Compound; Space group; Method; Remark; Result
monoclinic Nb5Rh; P2/m, no. 10; r2SCAN; -; Debye characteristic temperature from elastic data 333.8 K
rhombohedral HfWTi3C5; R3m, no. 160; r2SCAN; -; "lattice parameter a 3.107 Å; cell parameter along the c axis 38.11 Å"
monoclinic Sr2GaGeN; P2_1/m, no. 11; AM05; doubtful: it includes the strain energy of another functional's geometry; formation energy -0.82 eV per atom
orthorhombic AgCuIn4; Cccm, no. 66; SOGGA; -; DOS within ~0.4 eV of EF 0.359 states/eV per atom